{"formula": "Mg3AgCu2", "sg": "P4/mmm", "xc": "DFT (PBEsol)", "remark": "without LO-TO splitting", "highest phonon wavenumber at q = 0 (without LO–TO splitting) [cm^-1]": 283}
{"formula": "AlCTi₃", "sg": "Pm-3m", "xc": "optB88-vdW", "V/N [Å3/atom]": 14.5}
{"formula": "BiSbTi₂Zr₂", "sg": "Cmcm", "xc": "SOGGA", "formation energy from the elements [eV/atom]": -0.39}
{"formula": "ordered Ga₀.₅In₀.₅F₂", "sg": "C2/c", "xc": "DFT (PBEsol)", "remark": "without LO-TO splitting", "highest phonon wavenumber at q = 0 (without LO–TO splitting) [cm^-1]": 571}